First-principles data

Q: What does r2SCAN give for ZrOSe (P4/nmm)?
A: The formation energy is -2.63 eV per atom.

Q: What does r2SCAN give for the (101) surface of Ta2Co (I4/mcm) (no spin)?
A: The specific surface energy is 3.02 J m-2.

Task: estimate the r²SCAN, against HSE06's band edges result for H_i in TaO(PO4) (P4/n).
Answer: distance of the deepest charge transition level from the closer band edge 1.23 eV and interstitial hydrogen donor depth E_C − E_D 1.23 eV

Task: estimate the r²SCAN+rVV10 result for TaTe2Cl2 (P-1).
Answer: D_calc 6.29 g/cc and cohesive energy (E_coh) 4.06 eV per atom